Calculations on trigonal CSi2 (11-20) (space group P3m1) (4.8 Å film) with PBEsol yield a surface energy γ of 1.65 J m⁻².
Calculations on the (0001) surface of α-quartz GeO2 (space group P3221) (7.5 Å film) with PBE (remark: doubtful: it includes the strain energy of another functional's geometry) yield a surface energy γ of 0.99 J m⁻².
With PET-OMAD-S (machine-learned potential), we obtain for orthorhombic RbKS3 (100) (space group Cmc21) (11.0 Å film) a surface energy γ of 0.26 J m⁻².
Calculations on tetragonal rutile SnO2 (100) (12.1 Å film) with PBE yield a surface energy γ of 1.06 J m⁻².
Calculations on delafossite PtCoO2 (11-20) (5.7 Å film) with PBE yield a surface energy γ of 1.54 J m⁻².
Calculations on orthorhombic CaHfSi2 (010) (space group Amm2) (6.0 Å film) with rVV10 (remark: doubtful: it includes the strain energy of another functional's geometry) yield a surface energy γ of 1.60 J m⁻².
Calculations on trigonal MgZn2O3 (11-20) (space group P3m1) (4.8 Å film) with PET-OMAD-S (machine-learned potential) yield a surface energy γ of 1.21 J m⁻².
Calculations on cubic Cs2TeI6 (111) (space group Fm-3m) (6.7 Å film) with PBEsol yield a surface energy γ of 0.06 J m⁻².